Calculated properties

Calculations on the (11-20) surface of CaCu2As2 (P-3m1) (8.0 Å film) with TASK yield a density of states within about 0.2 eV of the Fermi energy of 0.550 states/eV per atom. Calculations on a tetragonal La2O2Sb(101) slab (No. 139) (3.8 Å film) with vdW-DF-cx (remark: doubtful: the cells may differ in a second way, such as a distortion that only some of them made, so their differences needn't come from the stated change) yield a density of states within about 0.2 eV of the Fermi energy of 0.477 states/eV per atom. Calculations on a two-dimensional structure of trigonal AgNbS4Ta (No. 156) (1 layer) with HSE06+D3(BJ) yield a density of states within about 0.2 eV of the Fermi energy of 0.286 states/eV per atom. With GGA-PBEsol, we obtain for a hexagonal AlCaPt(10-10) slab (No. 189) (5.9 Å film) (remark: doubtful) a density of states within about 0.2 eV of the Fermi energy of 0.321 states/eV per atom.